Simulation summary

Cu47PdGe6 [#1] by r2SCAN meta-GGA => shear modulus G 43 GPa, tensile modulus 118 GPa
Co3Zr2ScSb3 [#44] by r2SCAN meta-GGA => atomic volume 19 Å³/atom